α-MgCl2 (R-3m), sheet, 2 layers / HSE06@PBE / electron affinity (EA) 1.86 eV